Simulation summary

La2Tc2O9 [P-1, no. 2]
functional: r2SCAN shifted to the HSE06 gap
calculated onset–gap separation (E_onset − E_gap): 0.00 eV
photon energy at which the direct absorption coefficient reaches 10 μm⁻¹: 1.11 eV
absorption coefficient at 589 nm from direct transitions: 2.0 per μm
ideal solar cell efficiency η (thickness L = 0.5 μm, direct absorption): 29.0 %

LiLa4AgO8 [Cmmm, no. 65]
functional: r2SCAN shifted to the HSE06 gap
calculated onset–gap separation (E_onset − E_gap): 0.56 eV
photon energy at which the direct absorption coefficient reaches 10 μm⁻¹: 3.48 eV
absorption coefficient at 589 nm from direct transitions: 0.00 per μm
ideal solar cell efficiency η (thickness L = 0.5 μm, direct absorption): 8.5 %

Ti2O3 [P-1, no. 2]
functional: r2SCAN+U shifted to the HSE06 gap
calculated onset–gap separation (E_onset − E_gap): 0.07 eV
photon energy at which the direct absorption coefficient reaches 10 μm⁻¹: 2.07 eV
absorption coefficient at 589 nm from direct transitions: 12 per μm
ideal solar cell efficiency η (thickness L = 0.5 μm, direct absorption): 26.7 %

Cu2ScO4 [I4_1/a, no. 88]
functional: r2SCAN shifted to the HSE06 gap
calculated onset–gap separation (E_onset − E_gap): 0.01 eV
photon energy at which the direct absorption coefficient reaches 10 μm⁻¹: 1.95 eV
absorption coefficient at 589 nm from direct transitions: 23 per μm
ideal solar cell efficiency η (thickness L = 0.5 μm, direct absorption): 26.9 %

TlAgTe [Pnma, no. 62]
functional: r2SCAN+rVV10 shifted to the HSE06 gap
calculated onset–gap separation (E_onset − E_gap): 0.23 eV
photon energy at which the direct absorption coefficient reaches 10 μm⁻¹: 1.71 eV
absorption coefficient at 589 nm from direct transitions: 34 per μm
ideal solar cell efficiency η (thickness L = 0.5 μm, direct absorption): 26.4 %

FePtGaO6 [P-31c, no. 163]
functional: r2SCAN+U shifted to the HSE06 gap
calculated onset–gap separation (E_onset − E_gap): 0.06 eV
photon energy at which the direct absorption coefficient reaches 10 μm⁻¹: 0.63 eV
absorption coefficient at 589 nm from direct transitions: 29 per μm
ideal solar cell efficiency η (thickness L = 0.5 μm, direct absorption): 16.5 %

Cs3NdBi2Te6 [C2/m]
functional: r2SCAN+rVV10 shifted to the HSE06 gap
remark: 4f levels left out
calculated onset–gap separation (E_onset − E_gap): 0.16 eV
photon energy at which the direct absorption coefficient reaches 10 μm⁻¹: 2.53 eV
absorption coefficient at 589 nm from direct transitions: 0.00 per μm
ideal solar cell efficiency η (thickness L = 0.5 μm, direct absorption): 12.3 %

Na2PrSmSe4 [P2/m, no. 10]
functional: r2SCAN+rVV10 shifted to the HSE06 gap
remark: 4f levels left out
calculated onset–gap separation (E_onset − E_gap): 0.73 eV
photon energy at which the direct absorption coefficient reaches 10 μm⁻¹: 3.31 eV
absorption coefficient at 589 nm from direct transitions: 0.00 per μm
ideal solar cell efficiency η (thickness L = 0.5 μm, direct absorption): 2.3 %

KZnAuSe2 [Cmme, no. 67]
functional: r2SCAN+rVV10 shifted to the HSE06 gap
calculated onset–gap separation (E_onset − E_gap): 0.46 eV
photon energy at which the direct absorption coefficient reaches 10 μm⁻¹: 2.88 eV
absorption coefficient at 589 nm from direct transitions: 0.00 per μm
ideal solar cell efficiency η (thickness L = 0.5 μm, direct absorption): 9.9 %

Nd2Cu2O2SeS [P4mm, no. 99]
functional: r2SCAN shifted to the HSE06 gap
remark: 4f levels left out
calculated onset–gap separation (E_onset − E_gap): 0.07 eV
photon energy at which the direct absorption coefficient reaches 10 μm⁻¹: 3.48 eV
absorption coefficient at 589 nm from direct transitions: 0.00 per μm
ideal solar cell efficiency η (thickness L = 0.5 μm, direct absorption): 7.7 %

LaAgSn2Se4 [P2/m, no. 10]
functional: r2SCAN+rVV10 shifted to the HSE06 gap
calculated onset–gap separation (E_onset − E_gap): 0.55 eV
photon energy at which the direct absorption coefficient reaches 10 μm⁻¹: 2.01 eV
absorption coefficient at 589 nm from direct transitions: 17 per μm
ideal solar cell efficiency η (thickness L = 0.5 μm, direct absorption): 19.6 %

Cs2Li2HfS4 [C2/m, no. 12]
functional: r2SCAN shifted to the HSE06 gap
calculated onset–gap separation (E_onset − E_gap): 0.08 eV
photon energy at which the direct absorption coefficient reaches 10 μm⁻¹: 3.80 eV
absorption coefficient at 589 nm from direct transitions: 0.00 per μm
ideal solar cell efficiency η (thickness L = 0.5 μm, direct absorption): 10.8 %

AlSiAsS [P3m1, no. 156]
functional: r2SCAN+rVV10 shifted to the HSE06 gap
calculated onset–gap separation (E_onset − E_gap): 0.95 eV
photon energy at which the direct absorption coefficient reaches 10 μm⁻¹: 3.14 eV
absorption coefficient at 589 nm from direct transitions: 0.00 per μm
ideal solar cell efficiency η (thickness L = 0.5 μm, direct absorption): 5.0 %

AgIrS2 [P2_1/m, no. 11]
functional: r2SCAN shifted to the HSE06 gap
calculated onset–gap separation (E_onset − E_gap): 0.30 eV
photon energy at which the direct absorption coefficient reaches 10 μm⁻¹: 2.33 eV
absorption coefficient at 589 nm from direct transitions: 1.3 per μm
ideal solar cell efficiency η (thickness L = 0.5 μm, direct absorption): 17.0 %

Rb10O3Br4 [I4/mmm, no. 139]
functional: r2SCAN+rVV10 shifted to the HSE06 gap
calculated onset–gap separation (E_onset − E_gap): 0.17 eV
photon energy at which the direct absorption coefficient reaches 10 μm⁻¹: 5.66 eV
absorption coefficient at 589 nm from direct transitions: 1.7 per μm
ideal solar cell efficiency η (thickness L = 0.5 μm, direct absorption): 21.8 %

Y2SiBr2 [R-3m, no. 166]
functional: r2SCAN+rVV10 shifted to the HSE06 gap
calculated onset–gap separation (E_onset − E_gap): 0.46 eV
photon energy at which the direct absorption coefficient reaches 10 μm⁻¹: 0.89 eV
ideal solar cell efficiency η (thickness L = 0.5 μm, direct absorption): 8.0 %